Calculated properties

2H-Si (uniaxial strain ∥ [1-100]: +0.5%) was studied in modified Tersoff (force field), where its lowest optical phonon frequency at Γ (imaginary shown as negative) equals 190.7 cm^-1. Within SevenNet-0 (machine-learned potential), H2NbSbO6 [R-3, no. 148] is found to have a lowest optical phonon frequency at Γ (imaginary shown as negative) of -1576 cm^-1.